Simulation summary

SbPOF8 (P2_1/c) was studied in HSE06+D3, where its magnetic moment equals 0.00 Bohr magnetons per atom.
Within r2SCAN+rVV10, Ag3AsSe4 (Pmn2_1) is found to have a magnetic moment of 0.00 Bohr magnetons per atom.
Within r2SCAN, ZrTiAs (I4/mmm) is found to have a magnetic moment of 0.00 Bohr magnetons per atom.
Within r2SCANh, Ba8HfTi7O24 (I4mm) is found to have a magnetic moment of 0.00 Bohr magnetons per atom.
Within optB86b-vdW, hexagonal GeSb4Te7 (P-3m1) is found to have a magnetic moment of 0.00 Bohr magnetons per atom.
Within r2SCAN, Zr5GeSb3 (P6_3/mcm) is found to have a magnetic moment of 0.00 Bohr magnetons per atom.
Within r2SCAN, MgAg3 (I4/mmm) is found to have a magnetic moment of 0.00 Bohr magnetons per atom.
AsPO5 (P2_12_12_1) was studied in r2SCAN+rVV10, where its magnetic moment equals 0.00 Bohr magnetons per atom.